1. TaWMoP3 (space group P3m1): DFT (PBEsol) bulk resistivity × MFP, c direction 10.82 10⁻¹⁶ Ω m²
2. ThCr2Si2-type Pd2LaAs2: DFT (PBE) bulk resistivity × MFP, c direction 13.06 10⁻¹⁶ Ω m²
3. VP2 (space group P6/mmm, No. 191): DFT (PBE) bulk resistivity × MFP, c direction 4.134 10⁻¹⁶ Ω m²
4. Li3Al2 (space group R-3m): DFT (PBE) bulk resistivity × MFP, c direction 19.01 10⁻¹⁶ Ω m²